Formula; Symmetry; System; Theory; Remark; Result
scheelite hafnium germanate; -; Hf(Ge)^0 defect, vs. pure elements, 24 atoms/cell; r2SCAN; -; energy of formation -5.03 eV
K2Pb2Si2O7(10-10); #147; 14.9 Å thick; HSE06+D3(BJ); -; computed minimum direct band gap 4.241 eV
Y2ScInN4; #166; -; PBE; doubtful: it includes the strain energy of another functional's geometry; E_f -1.23 eV per atom
Co2Ni3(001); #71; 18.4 Å thick; PBEsol; -; γ_surf 2.97 J m-2
β-tantalum heminitride; -; V(N)^0 defect (site 1 of 2), supercell size: 27 atoms; PBE; -; mean density of states in a window of roughly ±0.4 eV centred on EF 0.479 states/eV per atom
HfTi3Si2Ge2; #6; Ta(Ti) defect (site 3 of 3), dopant: Ta, 8.33%; rev-vdW-DF2; doubtful: the average over energy may be far from the value at the Fermi level itself, and can even change the other way; mean density of states in a window of roughly ±0.4 eV centred on EF 0.475 states/eV per atom
Sc2S2Se; #119; -; PBEsol; doubtful: the cell is unstable against strain in DFT; "elastic stiffness coefficient c11 101.9 GPa; elastic stiffness coefficient c12 40.34 GPa; elastic stiffness coefficient c13 51.22 GPa; elastic stiffness coefficient c33 155.9 GPa; elastic stiffness coefficient c44 -36.92 GPa"
InAlP2; -; slab cut parallel to the (11-20) plane, ≈8-Å-thick layer, film plane {110} in the underlying cubic frame, outermost P exchanged for Sb; HSE03; -; computed minimum direct band gap 1.899 eV